compound	space group	system	theory	result
Pd2AuSn2	P-3m1	-	HISS+SOC	near-Fermi-level density of states (DOS, window half-width ≈ 0.2 eV) 0.262 states/eV per atom
monoclinic AuGeP<sub>3</sub>Si	No. 8	on the lattice of AgGeSiP3	DFT (PBEsol)	near-Fermi-level density of states (DOS, window half-width ≈ 0.2 eV) 0.130 states/eV per atom
tetragonal intermetallic LaRh<sub>2</sub>Pd<sub>4</sub>	No. 139	-	DFT (r2SCAN)	near-Fermi-level density of states (DOS, window half-width ≈ 0.2 eV) 0.927 states/eV per atom
RbSrMgIn	F-43m	on the lattice of BaSrMgIn	DFT (PBEsol)	near-Fermi-level density of states (DOS, window half-width ≈ 0.2 eV) 0.873 states/eV per atom; mean carrier speed at the Fermi energy 3.910 10⁵ m/s; orientationally averaged unscreened plasma frequency 3.292 eV; (ρλ)_avg over directions 20.20 10⁻¹⁶ Ω m²
hexagonal intermetallic ScAl<sub>2</sub>	No. 191	-	hybrid DFT (HSE06)	near-Fermi-level density of states (DOS, window half-width ≈ 0.2 eV) 0.306 states/eV per atom; mean carrier speed at the Fermi energy 6.284 10⁵ m/s
Zr2InN	P63/mmc	+0.75% uniaxial strain along [0001]	BEEF-vdW	near-Fermi-level density of states (DOS, window half-width ≈ 0.2 eV) 0.423 states/eV per atom; strain energy per atom 0.448 meV/atom; uniaxial stress σ (positive in tension) 1.227 GPa
tetragonal rubidium chromium bromide (Rb<sub>2</sub>CrBr<sub>4</sub>)	No. 139	-	DFT (PBEsol)	near-Fermi-level density of states (DOS, window half-width ≈ 0.2 eV) 0.126 states/eV per atom; spin polarization around the Fermi energy 100 %; Hill shear modulus 7.99 GPa; E<sub>VRH</sub> 21.12 GPa; elastic stiffness c11 39.59 GPa; elastic stiffness c12 10.78 GPa
La2AgAuIn2Ga4	C2	-1.6% biaxial strain in the (001) plane	DFT (r2SCAN)	near-Fermi-level density of states (DOS, window half-width ≈ 0.2 eV) 0.296 states/eV per atom; strain energy per atom 5.615 meV/atom; average in-plane stress (σ<sub>xx</sub> + σ<sub>yy</sub>)/2 (tensile > 0) -2.585 GPa
L12 Al<sub>3</sub>Ta	-	-	WC	near-Fermi-level density of states (DOS, window half-width ≈ 0.2 eV) 0.551 states/eV per atom; mean carrier speed at the Fermi energy 5.685 10⁵ m/s
ZrNiCuSi2	I-4m2	+1.2% uniaxial strain along [100]	DFT (r2SCAN)	near-Fermi-level density of states (DOS, window half-width ≈ 0.2 eV) 0.264 states/eV per atom; strain energy per atom 1.264 meV/atom; uniaxial stress σ (positive in tension) 2.448 GPa
cubic intermetallic TiIr<sub>2</sub>Al	No. 225	-	AM05+SOC	near-Fermi-level density of states (DOS, window half-width ≈ 0.2 eV) 1.065 states/eV per atom
orthorhombic cadmium copper antimonide (CdCuSb<sub>2</sub>)	No. 38	-	DFT (LDA)	near-Fermi-level density of states (DOS, window half-width ≈ 0.2 eV) 0.345 states/eV per atom; mean carrier speed at the Fermi energy 9.613 10⁵ m/s